DFT results

formula	symmetry	system	method	remark	result
TaRuGe (tantalum ruthenium germanide)	No. 187	-	PBEsol	-	orientation-averaged ρλ product 9.736 10⁻¹⁶ Ω m²; ab-plane ρ × λ 13.76 10⁻¹⁶ Ω m²; ρλ figure of merit for c-axis transport 6.142 10⁻¹⁶ Ω m²; Poisson's ratio from the Hill-averaged bulk and shear moduli 0.326; polycrystalline longitudinal elastic wave velocity vl 5.294 km/s; vt (polycrystal) 2.693 km/s
Y2PtTe (yttrium platinum telluride)	No. 160	-	PBEsol	-	orientation-averaged ρλ product 49.55 10⁻¹⁶ Ω m²; ab-plane ρ × λ 45.74 10⁻¹⁶ Ω m²; ρλ figure of merit for c-axis transport 59.45 10⁻¹⁶ Ω m²; Poisson's ratio from the Hill-averaged bulk and shear moduli 0.303; polycrystalline longitudinal elastic wave velocity vl 3.872 km/s; vt (polycrystal) 2.059 km/s
Ag2AuIn	P4/mmm	-	PBEsol	-	orientation-averaged ρλ product 9.203 10⁻¹⁶ Ω m²; ab-plane ρ × λ 8.761 10⁻¹⁶ Ω m²; ρλ figure of merit for c-axis transport 10.24 10⁻¹⁶ Ω m²; Poisson's ratio from the Hill-averaged bulk and shear moduli 0.396
Ba-Sr-Zn compound BaSr2Zn	No. 123	-	PBEsol	-	orientation-averaged ρλ product 18.20 10⁻¹⁶ Ω m²; ab-plane ρ × λ 18.44 10⁻¹⁶ Ω m²; ρλ figure of merit for c-axis transport 17.75 10⁻¹⁶ Ω m²; Poisson's ratio from the Hill-averaged bulk and shear moduli 0.223; polycrystalline longitudinal elastic wave velocity vl 2.776 km/s; vt (polycrystal) 1.658 km/s
Sr-Mg-Al compound Sr2MgAl	No. 160	-	PBEsol	-	orientation-averaged ρλ product 21.03 10⁻¹⁶ Ω m²; ab-plane ρ × λ 23.75 10⁻¹⁶ Ω m²; ρλ figure of merit for c-axis transport 17.10 10⁻¹⁶ Ω m²; Poisson's ratio from the Hill-averaged bulk and shear moduli 0.228; polycrystalline longitudinal elastic wave velocity vl 3.426 km/s; vt (polycrystal) 2.033 km/s
Sc2InO (scandium indium oxide)	No. 166	-	PBEsol	-	orientation-averaged ρλ product 19.54 10⁻¹⁶ Ω m²; ab-plane ρ × λ 14.41 10⁻¹⁶ Ω m²; ρλ figure of merit for c-axis transport 67.62 10⁻¹⁶ Ω m²; Poisson's ratio from the Hill-averaged bulk and shear moduli 0.227; polycrystalline longitudinal elastic wave velocity vl 6.057 km/s; vt (polycrystal) 3.600 km/s
TiTaAuC (titanium tantalum gold carbide)	No. 160	-	PBEsol	-	orientation-averaged ρλ product 42.49 10⁻¹⁶ Ω m²; ab-plane ρ × λ 35.57 10⁻¹⁶ Ω m²; ρλ figure of merit for c-axis transport 69.58 10⁻¹⁶ Ω m²; Poisson's ratio from the Hill-averaged bulk and shear moduli 0.327; polycrystalline longitudinal elastic wave velocity vl 4.849 km/s; vt (polycrystal) 2.457 km/s
LaNiZnGe (lanthanum nickel zinc germanide)	No. 160	-	PBEsol	-	orientation-averaged ρλ product 13.84 10⁻¹⁶ Ω m²; ab-plane ρ × λ 12.92 10⁻¹⁶ Ω m²; ρλ figure of merit for c-axis transport 16.13 10⁻¹⁶ Ω m²; Poisson's ratio from the Hill-averaged bulk and shear moduli 0.331; polycrystalline longitudinal elastic wave velocity vl 4.278 km/s; vt (polycrystal) 2.152 km/s
Ti2NAs	No. 160	-	PBEsol	-	orientation-averaged ρλ product 35.14 10⁻¹⁶ Ω m²; ab-plane ρ × λ 34.34 10⁻¹⁶ Ω m²; ρλ figure of merit for c-axis transport 36.84 10⁻¹⁶ Ω m²; Poisson's ratio from the Hill-averaged bulk and shear moduli 0.234; polycrystalline longitudinal elastic wave velocity vl 7.686 km/s; vt (polycrystal) 4.526 km/s
EuGe2-type barium disilicide	-	(11-20) biaxial strain, ε = -2.25%	PBEsol	doubtful	orientation-averaged ρλ product 18.89 10⁻¹⁶ Ω m²
BaPdCuSi (barium palladium copper silicide)	No. 160	-	PBEsol	-	orientation-averaged ρλ product 14.92 10⁻¹⁶ Ω m²; ab-plane ρ × λ 10.62 10⁻¹⁶ Ω m²; ρλ figure of merit for c-axis transport 77.74 10⁻¹⁶ Ω m²; Poisson's ratio from the Hill-averaged bulk and shear moduli 0.333; polycrystalline longitudinal elastic wave velocity vl 3.941 km/s; vt (polycrystal) 1.971 km/s
Ta-Ru-Ni-Cu compound TaRuNiCu	No. 119	-	PBEsol	-	orientation-averaged ρλ product 10.04 10⁻¹⁶ Ω m²; ab-plane ρ × λ 13.08 10⁻¹⁶ Ω m²; ρλ figure of merit for c-axis transport 6.852 10⁻¹⁶ Ω m²; Poisson's ratio from the Hill-averaged bulk and shear moduli 0.348; polycrystalline longitudinal elastic wave velocity vl 5.251 km/s; vt (polycrystal) 2.535 km/s
LaAuSi2	R-3m	-	PBEsol	-	orientation-averaged ρλ product 43.41 10⁻¹⁶ Ω m²; ab-plane ρ × λ 42.21 10⁻¹⁶ Ω m²; ρλ figure of merit for c-axis transport 46.03 10⁻¹⁶ Ω m²; Poisson's ratio from the Hill-averaged bulk and shear moduli 0.313; polycrystalline longitudinal elastic wave velocity vl 4.450 km/s; vt (polycrystal) 2.321 km/s
In-Ni-Sn compound InNi2Sn	No. 123	in the PdNi2Sn lattice	r2SCAN	-	orientation-averaged ρλ product 9.604 10⁻¹⁶ Ω m²; ab-plane ρ × λ 9.658 10⁻¹⁶ Ω m²; ρλ figure of merit for c-axis transport 9.498 10⁻¹⁶ Ω m²
ZrRh2Cu	P4/mmm	-	PBEsol	-	orientation-averaged ρλ product 11.23 10⁻¹⁶ Ω m²; ab-plane ρ × λ 9.377 10⁻¹⁶ Ω m²; ρλ figure of merit for c-axis transport 18.54 10⁻¹⁶ Ω m²; Poisson's ratio from the Hill-averaged bulk and shear moduli 0.308; polycrystalline longitudinal elastic wave velocity vl 5.641 km/s; vt (polycrystal) 2.972 km/s
Ti-Pt-Ni compound TiPtNi2	No. 123	-	PBEsol	-	orientation-averaged ρλ product 35.75 10⁻¹⁶ Ω m²; ab-plane ρ × λ 33.23 10⁻¹⁶ Ω m²; ρλ figure of merit for c-axis transport 42.16 10⁻¹⁶ Ω m²; Poisson's ratio from the Hill-averaged bulk and shear moduli 0.279; polycrystalline longitudinal elastic wave velocity vl 5.743 km/s; vt (polycrystal) 3.178 km/s
Sr-Ag-In compound SrAgIn2	No. 160	-	PBEsol	-	orientation-averaged ρλ product 17.62 10⁻¹⁶ Ω m²; ab-plane ρ × λ 16.41 10⁻¹⁶ Ω m²; ρλ figure of merit for c-axis transport 20.69 10⁻¹⁶ Ω m²; Poisson's ratio from the Hill-averaged bulk and shear moduli 0.301; polycrystalline longitudinal elastic wave velocity vl 3.271 km/s; vt (polycrystal) 1.744 km/s
CaScS2 (calcium scandium sulfide)	No. 123	-	PBEsol	-	orientation-averaged ρλ product 15.87 10⁻¹⁶ Ω m²; ab-plane ρ × λ 15.55 10⁻¹⁶ Ω m²; ρλ figure of merit for c-axis transport 16.55 10⁻¹⁶ Ω m²; Poisson's ratio from the Hill-averaged bulk and shear moduli 0.221; polycrystalline longitudinal elastic wave velocity vl 7.007 km/s; vt (polycrystal) 4.193 km/s
Sr-Zr-Ag compound SrZrAg2	No. 123	-	PBEsol	-	orientation-averaged ρλ product 12.88 10⁻¹⁶ Ω m²; ab-plane ρ × λ 9.706 10⁻¹⁶ Ω m²; ρλ figure of merit for c-axis transport 37.16 10⁻¹⁶ Ω m²; Poisson's ratio from the Hill-averaged bulk and shear moduli 0.358
MgTaN2 (magnesium tantalum nitride)	No. 166	-	PBEsol	-	orientation-averaged ρλ product 11.02 10⁻¹⁶ Ω m²; ab-plane ρ × λ 8.148 10⁻¹⁶ Ω m²; ρλ figure of merit for c-axis transport 37.24 10⁻¹⁶ Ω m²; Poisson's ratio from the Hill-averaged bulk and shear moduli 0.217; polycrystalline longitudinal elastic wave velocity vl 6.883 km/s; vt (polycrystal) 4.136 km/s
TiWGe (titanium tungsten germanide)	No. 107	-	PBEsol	-	orientation-averaged ρλ product 18.31 10⁻¹⁶ Ω m²; ab-plane ρ × λ 20.84 10⁻¹⁶ Ω m²; ρλ figure of merit for c-axis transport 14.73 10⁻¹⁶ Ω m²; Poisson's ratio from the Hill-averaged bulk and shear moduli 0.277; polycrystalline longitudinal elastic wave velocity vl 5.501 km/s; vt (polycrystal) 3.055 km/s
Mg-Zr-Cu compound MgZr2Cu	No. 99	-	PBEsol	-	orientation-averaged ρλ product 14.67 10⁻¹⁶ Ω m²; ab-plane ρ × λ 13.50 10⁻¹⁶ Ω m²; ρλ figure of merit for c-axis transport 17.76 10⁻¹⁶ Ω m²; Poisson's ratio from the Hill-averaged bulk and shear moduli 0.290; polycrystalline longitudinal elastic wave velocity vl 4.686 km/s; vt (polycrystal) 2.550 km/s
Ca-Y-Zn compound CaYZn	No. 107	-	PBEsol	-	orientation-averaged ρλ product 18.85 10⁻¹⁶ Ω m²; ab-plane ρ × λ 17.77 10⁻¹⁶ Ω m²; ρλ figure of merit for c-axis transport 21.44 10⁻¹⁶ Ω m²; Poisson's ratio from the Hill-averaged bulk and shear moduli 0.247; polycrystalline longitudinal elastic wave velocity vl 4.133 km/s; vt (polycrystal) 2.397 km/s
YAgP (yttrium silver phosphide)	No. 187	-	PBEsol	-	orientation-averaged ρλ product 14.64 10⁻¹⁶ Ω m²; ab-plane ρ × λ 15.60 10⁻¹⁶ Ω m²; ρλ figure of merit for c-axis transport 13.04 10⁻¹⁶ Ω m²; Poisson's ratio from the Hill-averaged bulk and shear moduli 0.304; polycrystalline longitudinal elastic wave velocity vl 5.042 km/s; vt (polycrystal) 2.674 km/s